Computed values

Within r²SCAN+SOC, La<sub>3</sub>Ga<sub>4</sub> [Immm] is found to have a heat of formation of -0.75 eV/atom.
Within BLYP, Rb<sub>2</sub>SrSnTe<sub>4</sub> [I-42m] (remark: doubtful: it includes the strain energy of another functional's geometry) is found to have a heat of formation of -0.97 eV/atom.